Crystal & Case & Functional & Remark & Result \\
\hline
the gas-phase ligand exchange Ir(acac)(CO)2 + AlH(CH3)2 → IrH(CO)2 + Al(acac)(CH3)2 & acac: acetylacetonate & transition-state theory with Eckart tunneling on PBE0-D3(BJ)//ωB97X-D3(BJ) & not checked against measurements; a lower saddle may exist; overstated, as the saddle lies below the reactants & log10 rate constant (cm3 molecule-1 s-1, 100 °C, high-P limit) -9.5; log10 rate constant (cm3 molecule-1 s-1, 200 °C, high-P limit) -10.0; log10 rate constant (cm3 molecule-1 s-1, 300 °C, high-P limit) -10.9; log10 rate constant (cm3 molecule-1 s-1, 400 °C, high-P limit) -11.5 \\
the gas-phase ligand exchange MoCp2Cl2 + BH3 → MoHCp2Cl + BH2Cl & - & transition-state theory with Eckart tunneling on PBE0-D3(BJ)//ωB97X-D3(BJ) & not checked against measurements & log10 rate constant (cm3 molecule-1 s-1, 100 °C, high-P limit) -18.8; log10 rate constant (cm3 molecule-1 s-1, 200 °C, high-P limit) -17.7; log10 rate constant (cm3 molecule-1 s-1, 300 °C, high-P limit) -17.0; log10 rate constant (cm3 molecule-1 s-1, 400 °C, high-P limit) -16.5 \\
gas-phase oxidative addition Rh(EtCp) + HF → RhH(EtCp)F & - & transition-state theory with Eckart tunneling on PW6B95-D3(BJ)//ωB97X-D3(BJ) & the same calculation in ωB97M-V missed its lab check on rates; needs a change of spin, so may be far slower; another path, which needs no crossing of spins, may set the rate; may be far slower at low pressure & log10 of the high-pressure rate constant k∞ (cm³ molecule⁻¹ s⁻¹) on the singlet potential energy surface at T = 100 °C -16.3; log10 of the high-pressure rate constant k∞ (cm³ molecule⁻¹ s⁻¹) on the singlet potential energy surface at T = 200 °C -15.7; log10 of the high-pressure rate constant k∞ (cm³ molecule⁻¹ s⁻¹) on the singlet potential energy surface at T = 300 °C -15.4; log10 of the high-pressure rate constant k∞ (cm³ molecule⁻¹ s⁻¹) on the singlet potential energy surface at T = 400 °C -15.1 \\
gas-phase proton-transfer reaction Ti(NH₂)₂Br₂ + NH₃ → Ti(NH₂)₃Br + HBr & - & transition-state theory with Eckart tunneling on PW6B95-D3(BJ)//ωB97X-D3(BJ) & the same calculation in ωB97M-V missed its lab check on rates & log10 rate constant (cm3 molecule-1 s-1, 100 °C, high-P limit) -22.2; log10 rate constant (cm3 molecule-1 s-1, 200 °C, high-P limit) -20.3; log10 rate constant (cm3 molecule-1 s-1, 300 °C, high-P limit) -19.1; log10 rate constant (cm3 molecule-1 s-1, 400 °C, high-P limit) -18.2 \\
the gas-phase protolysis RuF5 + CH3CH(CH3)OH → Ru(CH3CH(CH3)O)F4 + HF & - & transition-state theory with Eckart tunneling on PW6B95-D3(BJ)//ωB97X-D3(BJ) & the same calculation in ωB97M-V missed its lab check on rates; in ωB97M-V at 300 °C it's limited by collisions, so only an upper bound; overstated, as the saddle lies below the reactants & log10 rate constant (cm3 molecule-1 s-1, 100 °C, high-P limit) -9.5; log10 rate constant (cm3 molecule-1 s-1, 200 °C, high-P limit) -9.4; log10 rate constant (cm3 molecule-1 s-1, 300 °C, high-P limit) -9.4; log10 rate constant (cm3 molecule-1 s-1, 400 °C, high-P limit) -9.4 \\
the gas-phase reaction HfI4 + SiCl(OSiH3)3 → HfClI3 + SiI(OSiH3)3 & second reactant: a molecular model of a chloride; surface modeled: silica & transition-state theory with Eckart tunneling on r2SCAN-D4//ωB97X-D3(BJ) & not checked against measurements; another of the model's groups binds in the highest saddle, which may lie too low & log10 rate constant (cm3 molecule-1 s-1, 100 °C, high-P limit) -28.8; log10 rate constant (cm3 molecule-1 s-1, 200 °C, high-P limit) -26.3; log10 rate constant (cm3 molecule-1 s-1, 300 °C, high-P limit) -24.6; log10 rate constant (cm3 molecule-1 s-1, 400 °C, high-P limit) -23.3 \\
gas-phase oxidative addition of CH₄ to CoH(PF₃)₃ to form CoH₂(CH₃)(PF₃)₃ & - & transition-state theory with Eckart tunneling on ωB97M-V//ωB97X-D3(BJ) & this method missed its lab check on rates; may be far slower at low pressure & log10 rate constant (cm3 molecule-1 s-1, 100 °C, high-P limit) -19.1; log10 rate constant (cm3 molecule-1 s-1, 200 °C, high-P limit) -17.9; log10 rate constant (cm3 molecule-1 s-1, 300 °C, high-P limit) -17.1; log10 rate constant (cm3 molecule-1 s-1, 400 °C, high-P limit) -16.4 \\
the gas-phase protolysis InCp + HCl → InCl + CpH & - & transition-state theory with Eckart tunneling on ωB97M-V//ωB97X-D3(BJ) & this method missed its lab check on rates & log10 rate constant (cm3 molecule-1 s-1, 100 °C, high-P limit) -18.9; log10 rate constant (cm3 molecule-1 s-1, 200 °C, high-P limit) -17.6; log10 rate constant (cm3 molecule-1 s-1, 300 °C, high-P limit) -16.7; log10 rate constant (cm3 molecule-1 s-1, 400 °C, high-P limit) -16.1 \\
the gas-phase protolysis TaHI4 + H2 → TaH2I3 + HI & - & transition-state theory with Eckart tunneling on PW6B95-D3(BJ)//ωB97X-D3(BJ) & the same calculation in ωB97M-V missed its lab check on rates & log10 rate constant (cm3 molecule-1 s-1, 100 °C, high-P limit) -29.5; log10 rate constant (cm3 molecule-1 s-1, 200 °C, high-P limit) -25.7; log10 rate constant (cm3 molecule-1 s-1, 300 °C, high-P limit) -23.1; log10 rate constant (cm3 molecule-1 s-1, 400 °C, high-P limit) -21.4 \\
gas-phase oxidative addition of Si₂H₆ to IrH(PF₃)₃ to form IrH(SiH₃)₂(PF₃)₃ & - & transition-state theory with Eckart tunneling on PW6B95-D3(BJ)//ωB97X-D3(BJ) & the same calculation in ωB97M-V missed its lab check on rates; overstated, as the saddle lies below the reactants; may be far slower at low pressure & log10 rate constant (cm3 molecule-1 s-1, 100 °C, high-P limit) -14.0; log10 rate constant (cm3 molecule-1 s-1, 200 °C, high-P limit) -14.3; log10 rate constant (cm3 molecule-1 s-1, 300 °C, high-P limit) -14.5; log10 rate constant (cm3 molecule-1 s-1, 400 °C, high-P limit) -14.6 \\
gas-phase proton-transfer reaction Mo(NH₂)₂F₄ + NH₃ → Mo(NH₂)₃F₃ + HF & - & transition-state theory with Eckart tunneling on ωB97M-V//ωB97X-D3(BJ) & this method missed its lab check on rates & log10 rate constant (cm3 molecule-1 s-1, 100 °C, high-P limit) -21.5; log10 rate constant (cm3 molecule-1 s-1, 200 °C, high-P limit) -19.9; log10 rate constant (cm3 molecule-1 s-1, 300 °C, high-P limit) -18.8; log10 rate constant (cm3 molecule-1 s-1, 400 °C, high-P limit) -18.0 \\
gas-phase conversion of YCl₃ to Y(SiCl₃)Cl₂ via silylation by Si₂Cl₆ with release of SiCl₄ & - & transition-state theory with Eckart tunneling on ωB97M-V//ωB97X-D3(BJ) & not checked against measurements & log10 rate constant (cm3 molecule-1 s-1, 100 °C, high-P limit) -23.4; log10 rate constant (cm3 molecule-1 s-1, 200 °C, high-P limit) -21.7; log10 rate constant (cm3 molecule-1 s-1, 300 °C, high-P limit) -20.5; log10 rate constant (cm3 molecule-1 s-1, 400 °C, high-P limit) -19.7 \\